Calculated properties

Calculations on a two-dimensional (2D) nanosheet of HfZrSeS3O2 with GLLB-SC (remark: doubtful) yield a hole mass (harmonic mean over directions) of 0.445 m_e.
Calculations on MgZnSi2N4 (space group Pc, no. 7) (pressure: 10 GPa) with LDA yield a hole mass (harmonic mean over directions) of 1.108 m_e.